Computed values

crystal  space group  case  method  longitudinal elastic stiffness given to AMSET [GPa]
InSiS3  #162  temperature: 300, carriers: electrons, doping: 19  strained cells' stresses (r²SCAN+rVV10)  63
Ga2GeO5  #63  temperature: 300, carriers: electrons, doping: 19  DFT (r2SCAN)  316
CuIn3Se5  #1  temperature: 300, carriers: electrons, doping: 19  strained cells' stresses (r²SCAN+rVV10)  63